Calculated properties

PBEsol with a finer k-mesh on r2SCAN+rVV10 geometries gives (0001)-oriented wurtzite Al$_{0.67}$Sc$_{0.33}$N between shorted (111)-oriented platinum electrodes (8 cation planes thick, ordered alloy with zigzag chains of the rarer cation, fcc Pt strained to fit the film, abrupt single-domain model, with Sc in place of all the outermost cations at its top interface) (remark: not checked against measurements) an areal energy difference ΔE/A (polarised up minus polarised down) of -0.60 J/m².
LAK on r2SCAN geometries predicts that an In atom (bonded to 6 O at 2.03 to 2.52 Å) in amorphous indium zinc oxide with an atomic In:Zn ratio of 5:1 (quenched structure 6, no defects) (remark: such values missed their lab check, which had only other elements; a learned potential made the glass) has a C_Q(¹¹⁵In) of -176 MHz.
DFT-PBEsol gives the I adatom on the (100) surface of Cu [Fm$\bar{3}$m, no. 225] (surface: vicinal (9 $\bar{1}$ 1), unreconstructed, step direction: [011], terrace width: 11.4 Å, coverage: 1 I per 7.6 Å of step, site: terrace center, Cu neighbors: 2 (terrace)) (remark: not checked against measurements; on a coarse k-mesh; may be a saddle) an energy above the most favorable binding site at the terrace center of 0.31 eV.
RPBE gives Mg diffusion along the coincidence interface of Rh(111) with Si-terminated 3C-SiC(111) (matched at 4:3 surface cells, rotated by 30°, SiC strained by 0.7% and 0.7%) (remark: the same calculation in r2SCAN missed its lab check; an idealized interface) an E(substitutional Mg) − E(most stable Mg state there) of 0.00 eV and a relative energy of the substitutional Mg–vacancy pair on Rh sites, referenced to the most stable Mg state there of 1.28 eV.
rev-vdW-DF2//r2SCAN+rVV10 predicts that the reaction In-O-H* + ZnEt2 → In-O-ZnEt* + C2H6 (next cycle's ligand exchange; following O-H* + InMe3 → O-InMe2* + CH4 and then O-InMe2* + H2O → O-InMe(OH)* + CH4 and then O-InMe(OH)* + H2O → O-In(OH)2* + CH4; the grafted In is bonded to one O and one OH of the surface) on low-cristobalite SiO$_{2}$(101) carrying 4.9 single (Q³) SiOH groups per 100 Å² (computational cell spanning 1.63 nm^2) (remark: r2SCAN+rVV10 missed its lab check on barriers; other bonds change too; the starting surface has a lower form) has a back-reaction barrier from the surface-bound products of 1.60 eV.
ωB97M-V/C-PCM//B3LYP-D4 gives the Si-H bond of Si(OSiH$_{3}$)(SiH$_{3}$)$_{2}$-H, a model cluster for native silicon oxide, oxidized by aqueous H$_{2}$O$_{2}$ with added HCl (nonconcerted oxidation, 3 additional explicit H₂O, 1 M preformed etchant complex) (remark: this method missed its lab check; the change with temperature is unreliable) a base-10 logarithm of the per-bond Eyring rate in s⁻¹ at 80 °C and a pre-associated etchant concentration of 1 mol L⁻¹ of -6.6.
DFT-r2SCAN predicts that vacancy-assisted Zr migration in C$_{2}$SiTi$_{3}$ [P6$_{3}$/mmc, no. 194] (substitutional on the Si site, paired with V_Si) has a q$_{Bader}$(Zr) at the transition state of 0.15 e, a m_Zr at the TS of 0 Bohr magnetons, a V$_{rel}$ (saddle point) of 8.4 Å^3, a minimum Zr-Ti distance at the transition state of 2.52 Å, a minimum Zr-Si distance at the transition state of 2.65 Å and a minimum Zr-C distance at the transition state of 3.26 Å.
PBE0-D3(BJ)//ωB97X-D3(BJ) predicts that the gas-phase dissociative ionization e⁻ + WCl5(NEt2) → WCl4(NEt2)⁺ + Cl + 2 e⁻ (remark: not checked against measurements) has a thermodynamic threshold energy at 0 K of 9.74 eV.
HSE06 on HSE06+D3(BJ) geometries predicts that a W atom (bonded to 1 H at 2.03 Å and 5 Se at 2.49 to 2.53 Å; bonded to the added H; 3.1 Å into the monolayer WSe2 from the other interface) at a Se vacancy with added 2 H (charge +2; 1.3 Å into the monolayer WSe2 from the interface) in a stack of a-HfO$_{2}$ on monolayer WSe$_{2}$ (remark: one small model of the interface) has a ground-state IAO charge of W of 0.36 e.
HSE06 on r2SCAN geometries gives BP (F-43m) with Se on 1.56% of the P sites (6.7×10²⁰ cm⁻³) (periodic array of neutral dopants, at the undoped r2SCAN lattice, no spin-orbit coupling) (remark: not checked against measurements) a band velocity at the Fermi surface normalized to the undoped band's (corrected for the dopant array's band folding) of 0.98, a spectral weight of the unfolded band at the Fermi surface of 93 %, a contribution of selenium orbitals to the band on the Fermi surface (FS) of 3.0 % and a replaced-atom character of the undoped band at the Fermi surface of 1.0 %.
DFT-HSE06 gives Ca substituting for Y in cubic O$_{3}$Y$_{2}$ (charge 0, spin 1/2, on the Y site with 6 O at a mean 2.28 Å, about C1 symmetry, nucleus: O with 3 Y at 2.30 to 2.53 Å and 1 Ca at 2.52 Å, with the most spin) (remark: a lower, rearranged state exists) a p-projected spin magnetization within the atom's PAW sphere of 0.632 electrons.
RPBE//rev-vdW-DF2 gives the reaction Cu(iPr-amd)* → Cu* + iPr-amd* on Al-terminated θ-CuAl2(001) precovered with 1.1 iPr-amd per nm² (1.83 nm² cell, iPr-amd: N,N'-diisopropylacetamidinate) (remark: the barrier may be too high, as the path starts above the reactants' lowest state; the saddle has no imaginary mode on a rigid slab; the surface itself rearranges; the layer rearranges into a higher form than its reference, and a lower one may exist) an activation barrier relative to the adsorbed reactant of 1.06 eV, a transition-state energy relative to the gas-phase reactant of -1.12 eV and a ΔE$_{TS}$ relative to the clean surface (gas-phase reference for both) of 0.98 eV.
DFT-r2SCAN predicts that the complex formed by Be substituting for Ga and F substituting for N in GaN (net charge -1 e) has a Bader partial charge q on one gallium atom lying 3.1 Å from the defect center of 1.61 e, a mean Bader charge per atom for 2 Ga atoms lying 3.5 Å from the defect center of 1.61 e, a mean Bader charge per atom for 2 Ga atoms lying 3.6 Å from the defect center of 1.60 e, a mean Bader charge per atom for 2 N atoms lying 3.8 Å from the defect center of -1.61 e and a mean Bader charge per atom for 2 N atoms lying 4.6 Å from the defect center of -1.62 e.
HISS predicts that an O vacancy with added NH near the interface of amorphous Al$_{2}$O$_{3}$ on amorphous SiO$_{2}$ (1.2 Å into the a-Al$_{2}$O$_{3}$ from interface 1) (remark: one site in one model; shallow levels aren't counted; the passivant doesn't stay bonded at the defect; the defect moves or rebonds away from this site; a more oxidized form may be more stable; a charge that is stable in HSE06 wasn't tried in r2SCAN) has a stable defect charge at E$_{F}$ − E$_{V}$ = 0, with E$_{V}$ that of a-Al$_{2}$O$_{3}$ of 6 e and an equilibrium charge state at E$_{F}$ = E$_{C}$ in a-Al$_{2}$O$_{3}$ of 0.00 e.
r2SCAN on r2SCAN+rVV10 geometries gives a surface O atom (bonded to 2 Hf, and to Zn of the adsorbate; 1.0 Å below the adsorbate-free surface's top heavy atom) beside the adsorbed product of the step O-H* + ZnEt2 → O-ZnEt* + C2H6 on a-HfO$_{2}$ (6.7 OH/nm²) (0.84 nm⁻² coverage) (remark: one small patch, and a learned potential made the glass; the product may have lower forms) a Bader atomic charge q(O) in the electronic ground state of -1.30 e and a Bader atomic charge q(O) in the core-hole final state, hole charge counted of -0.78 e.
HISS predicts that oxygen vacancy with incorporated nitrogen near the interface between amorphous Al$_{2}$O$_{3}$ and the amorphous InGaZnO$_{4}$ beneath it (0.6 Å into the a-Al$_{2}$O$_{3}$ from interface 1) (remark: one site in one model; a lower structure may be missing; the passivant doesn't stay bonded at the defect; includes a wider rearrangement of the stack; an unsure charge correction; its depth differs with its charge; not checked against measurements) has an E$_{b}$(N) at E$_{F}$ = E$_{V}$ of a-InGaZnO$_{4}$ (vs. free N atom, E$_{b}$ > 0 means bound) of 8.94 eV and a binding energy E$_{b}$ referenced to an isolated N atom, positive for a bound state, for the Fermi level at the middle of the amorphous InGaZnO$_{4}$ band gap of 3.61 eV.